Computed values

When orthorhombic LaPdZn2Al [Imm2, no. 44] is calculated with DFT (PBEsol), the lattice parameter a is 4.085 angstrom, the lattice constant b is 4.281 angstrom, the c lattice constant is 10.97 angstrom, the ρ is 6.979 g/cc and the mean nearest-neighbour distance is 2.654 angstrom. We ran DFT (r2SCAN) on cubic TaGe [P213, no. 198] and found that its lattice parameter a is 5.109 angstrom, its ρ is 12.63 g/cc and its mean nearest-neighbour distance is 2.588 angstrom.